First-principles data

W(110), with half a layer of O in threefold hollows (2×1), Si atom (in C3H9Si; bonded to 3 C, and to O of the surface) of the adsorbed product of the step SiMe3(NMe2) → SiMe3* + NMe2*, coverage 0.88 per nm² by r2SCAN+rVV10 (remark: the product may have lower forms) => silicon–carbon bond length 1.86 Å, r(Si_ads–O_surf) 1.72 Å, Δz above the uppermost heavy atom of the adsorbate-free surface 2.0 Å
bare Rh(111), Si atom (bonded to C and 3 Cl) of intact adsorbed SiMeCl3, coverage 1.01 per nm² by r2SCAN+rVV10 (remark: at best metastable, as a reacted form is lower) => silicon–carbon bond length 1.83 Å, shortest Si-Cl bond distance 2.03 Å, largest bond length d(Si–Cl) 2.07 Å, Δz above the uppermost heavy atom of the adsorbate-free surface 3.6 Å